{"compound": "LaPdGe2Si", "space_group": "I4mm", "system": "(100) surface, 8.9 Å film", "method": "r2SCAN", "mean nearest-neighbour (NN) spacing [Å]": 2.599, "geometric slab thickness excluding atomic radii [Å]": 6.911, "smallest interatomic separation [Å]": 2.379}
{"compound": "Hf₂N (001)", "space_group": "Pnnm", "system": "film thickness 8.0 Å", "method": "LDA+SOC", "remark": "doubtful: it includes the strain energy of another functional's geometry", "surface energy per unit area [J/m^2]": 2.73}
{"compound": "F₅Fr₂OV (100)", "space_group": "I4mm", "system": "film thickness 12.7 Å", "method": "r2SCAN+rVV10", "ionisation energy [eV]": 7.64}
{"compound": "RhTe₂Y₆", "space_group": "P31m", "system": "S-for-Te substitution (STe), sublattice concentration 1/6", "method": "PBEsol", "substitutional energy [eV]": -0.17}
{"compound": "AlCuHfRh", "space_group": "F-43m", "method": "r2SCAN", "formation energy per atom [eV per atom]": -0.69}
{"compound": "AlMoNbTi (110)", "space_group": "P4mm", "system": "film thickness 6.9 Å", "method": "r2SCAN", "work function [eV]": 4.61}
{"compound": "Co₂Ga₅La (100)", "space_group": "Immm", "system": "film thickness 7.9 Å", "method": "BEEF-vdW", "electronic DOS in a window of about ±0.2 eV centered on the Fermi energy [states/eV per atom]": 0.789}
{"compound": "ordered Hf₀.₂Zr₀.₈Zn (110)", "space_group": "P4/mmm", "system": "film thickness 9.3 Å", "method": "r2SCAN", "surface energy per unit area [J/m^2]": 1.86}
{"compound": "ScIn2N3", "space_group": "Immm", "method": "LDA", "calculated band-gap energy [eV]": 0.88}
{"compound": "AgGe₂La₂Pd (11-20)", "space_group": "P-6m2", "system": "film thickness 6.6 Å", "method": "r2SCAN+D3(BJ)+SOC", "work function [eV]": 3.77}
{"compound": "ordered Ga₀.₅Al₀.₅P₀.₅As₀.₅", "space_group": "Pmm2", "system": "neutral Ga-on-As antisite (GaAs), 32 atoms per supercell", "method": "LDA", "calculated HOMO-LUMO gap [eV]": 0.000}
{"compound": "RbMgAs", "space_group": "P4/nmm", "method": "PBEsol", "reciprocal of the direction-averaged inverse hole effective mass [m_0]": 0.592}
{"compound": "Ge₃La₃Pd", "space_group": "Imm2", "system": "neutral vacancy on the Ge sublattice (VGe) (next to 2 Ge), 35 atoms per supercell", "method": "r2SCAN", "largest displacement magnitude among host-lattice atoms [Å]": 0.165}
{"compound": "Y2Ir3Ga", "space_group": "R-3m", "method": "r2SCAN+SOC", "electronic DOS in a window of about ±0.4 eV centered on the Fermi energy [states/eV per atom]": 0.660}
{"compound": "Cu₃Si (111)", "space_group": "Pm-3m", "system": "film thickness 8.3 Å", "method": "LDA", "electronic DOS in a window of about ±0.2 eV centered on the Fermi energy [states/eV per atom]": 0.345}
{"compound": "AlAu₆Y", "space_group": "C2/m", "method": "PBEsol", "smallest interatomic separation [Å]": 2.620}
{"compound": "CaNiSb₂", "space_group": "P4/nmm", "method": "r2SCAN", "a [Å]": 4.342, "c [Å]": 9.939, "D_calc [g/cc]": 6.068, "mean nearest-neighbour (NN) spacing [Å]": 2.845, "smallest interatomic separation [Å]": 2.518}
{"compound": "Bi₂F₂OSr₂Ti₂ (100)", "space_group": "I4/mmm", "system": "film thickness 8.1 Å", "method": "r2SCAN", "calculated band-gap energy [eV]": 0.00}
{"compound": "FIRb", "system": "thin (101)-oriented layer, ~8 Å thick, indexed on the ordered crystal's axes, outermost Rb replaced by K", "method": "r2SCAN", "electron affinity χ [eV]": 2.81}
{"compound": "Ruddlesden–Popper O₇Sr₃Ti₂", "space_group": "I4/mmm", "system": "Ag-for-Ti substitution (AgTi), sublattice concentration 1/8", "method": "r2SCAN", "substitutional energy [eV]": 11.63}
{"compound": "chalcopyrite AlLiTe₂", "system": "Co-for-Al substitution (CoAl), sublattice concentration 1/10", "method": "r2SCAN", "substitutional energy [eV]": 2.40}
{"compound": "rhombohedral Sb", "space_group": "R-3m", "method": "HSE06", "remark": "doubtful: the k-mesh, or the interpolation on it, may be too coarse", "electronic DOS in a window of about ±0.4 eV centered on the Fermi energy [states/eV per atom]": 0.100}
{"compound": "Y3RhAg2Ga3", "space_group": "P-62m", "method": "PBEsol", "formation energy per atom [eV per atom]": -0.61}
{"compound": "BaIn6Ga2", "space_group": "P4/mmm", "method": "MACE-MPA-0 (machine-learned potential)", "remark": "doubtful: it relaxed to a cell whose proportions differ from the given one's by over 8%", "second-order elastic constant C11 [GPa]": 41.72, "second-order elastic constant C12 [GPa]": 26.70, "second-order elastic constant C13 [GPa]": 26.71, "second-order elastic constant C33 [GPa]": 40.55, "second-order elastic constant C44 [GPa]": -0.05}
{"compound": "Mo2Si3Ge", "space_group": "Amm2", "system": "(010) surface, 6.8 Å film", "method": "r2SCAN", "work function [eV]": 4.22}
{"compound": "AgBi3O4Br2", "space_group": "Amm2", "system": "(110) surface, 5.9 Å film", "method": "vdW-DF2", "electron affinity χ [eV]": 3.32}
{"compound": "GaLa₂Pt", "space_group": "P2₁/m", "system": "neutral interstitial N atom (Nᵢ), 32 atoms per supercell", "method": "r2SCAN", "largest displacement magnitude among host-lattice atoms [Å]": 0.194}
{"compound": "chalcopyrite As₂CdSi", "measured": "band gap 1.55 eV (chalcopyrite, at Γ)", "method": "HISS", "calculated band-gap energy [eV]": 1.82}
{"compound": "MgCu2Se2", "space_group": "R-3m", "system": "(11-20) surface, 3.9 Å film", "method": "r2SCAN", "calculated band-gap energy [eV]": 1.80}
{"compound": "AsBGa₂In₃Sb₅", "space_group": "Pmm2", "method": "r2SCAN", "formation energy per atom [eV per atom]": -0.06}
{"compound": "PtB", "space_group": "P-3m1", "system": "(11-20) surface, 7.7 Å film", "method": "HSE06", "calculated band-gap energy [eV]": 0.00}
{"compound": "A15 Nb3Ge", "space_group": "Pm-3n", "system": "Cd substituting for Nb, 1 in 24", "method": "PBEsol", "electronic DOS in a window of about ±0.4 eV centered on the Fermi energy [states/eV per atom]": 0.877}